Computed values

* rhombohedral Na4CdAs2 (space group R-3m), +1.2% biaxial strain in the (0001) plane: DFT-HSE06 calculated smallest direct gap 1.208 eV, hole mass (harmonic mean over directions) 0.639 m_e, energy relative to the unstrained cell 1.357 meV/atom, mean in-plane stress, positive in tension 0.598 GPa